- Sr-doped monoclinic Hf0.5Zr0.5O2 (P21/c) with Sr on 6.25% of cation sites and charge-compensating vacancies on 3.12% of O sites, +2% biaxial strain relative to the polar phase's (001) plane, lowest-energy orientation for this phase, one Hf15Zr15Sr2O62 SQS cell: DFT (r2SCAN) (remark: not checked against measurements) shortest edge of the pseudocubic cell 5.159 Å, middle edge of the pseudocubic cell 5.170 Å, longest edge of the pseudocubic cell 5.396 Å
- V,N-codoped monoclinic ZrO2 (P21/c) with V on 3.12% of cation sites and N on 1.56% of anion sites, unstressed, disorder represented by a single Zr31VO63N quasirandom cell: r2SCAN+rVV10 (remark: not checked against measurements) shortest edge of the pseudocubic cell 5.124 Å, middle edge of the pseudocubic cell 5.218 Å, longest edge of the pseudocubic cell 5.290 Å